Simulation summary

[r2SCAN+rVV10] InGaS2 (indium gallium sulfide) (space group R3m), two-dimensional crystal, layer count 1: hole mass (harmonic mean over directions) = 3.372 m_e
[SCAN] Al2HfMoO8 (aluminum hafnium molybdenum oxide) (space group Cm) (remark: doubtful): hole mass (harmonic mean over directions) = 8.449 m_e